Computed values

ωB97M(2)//PBE0-D3(BJ) predicts that the gas-phase reaction SiMe3Et → SiMe3 + Et has a BDE_298 of 375.2 kJ/mol.
HSE06 predicts that hydrogen interstitial (H_i) in amorphous In-Ga oxide with In:Ga = 1:5 (180-atom cell, configuration 1, Fermi energy at the conduction band edge, ½H$_2$ reference) (remark: a learned potential made the glass; the activation energy is too high, to judge by measurements) has an E$_{form}$,min + E$_{mig}$ (long-range), charge +1 of 0.98 eV.
LAK on r²SCAN geometries gives Ge-site-doped SiGe (F-43m) with 3.7×10²⁰ Tl atoms per cm³ (1.56% of that sublattice) (ordered alloy, neutral dopants in a periodic supercell, undoped r2SCAN lattice parameters, without SOC) (remark: not checked against measurements) a band velocity at E$_F$ normalised to the undoped value after correction for band folding by the dopant array of 0.91, a Fermi-surface spectral weight of the unfolded band of 72 %, a Tl contribution to the band at the Fermi level of 7.8 % and a replaced-atom character of the undoped band at the Fermi surface of 0.9 %.
rev-vdW-DF2 predicts that As_Si in WSi$_2$(112) (tetragonal phase, Si termination, depth 0.5 Å) (remark: this method missed its lab check on pure metals) has a substitution energy of As for Si (As referenced to gas-phase AsH$_3$ minus 3/2 H$_2$, Si to solid Si) of -1.11 eV and a solute segregation energy (zero at the corresponding site 4.4 Å deep, negative where this site is more stable) of -1.00 eV.